With ωB97X-D3(BJ), we obtain for gaseous S(OiPr)2⁻ (doublet, anion of: diisopropoxosulfur) a centre-to-ligand S–O distance of 1.862 Å and an oxygen–sulfur–oxygen angle of 160 °.